{"formula": "Si", "sg": "Fd-3m", "case": "W interstitial at the perfect screw (0°) dislocation, Burgers vector 1/2⟨110⟩, line along ⟨110⟩, core structure: glide set, reconstructed with a double period, one defect per 15.4 Å of line", "xc": "r²SCAN", "distance between W and its closest neighboring atom at the core, charge 0 [angstrom]": 2.40, "Löwdin charge on W at the dislocation core in charge state 0 [e]": 0.24, "core-centre distance of the minimum-energy site, charge 0 [angstrom]": 1.9, "percentage excess in Voronoi volume, in the pristine core, at its preferred site in charge state 0 [%]": 1.9}